LAK + Landauer transport predicts that the bcc W Σ9 (221)[1-10] symmetrical tilt grain boundary containing B (W-site substitution, solute areal density 1.11 nm⁻²) (remark: the same calculation in r2SCAN missed its lab check on pure metals' clean boundaries; may not be converged) has a specific resistance added to the clean boundary's of 0.19 fΩ m², a specific resistance of 2.36 fΩ m², a mean electron reflection probability of 63.1 % and a Landauer conductance per area of 0.2672 ×10¹⁵ S/m².